Calculated properties

ordered Sc0.25Al0.75N (space group C2/m, #12) / GGA-PBEsol / average nearest-neighbor distance at the 3-coordinate Sc site: 2.064 Å
ScBN2 (space group C2/m, #12) / rev-vdW-DF2 / average nearest-neighbor distance at the 3-coordinate Sc site: 2.234 Å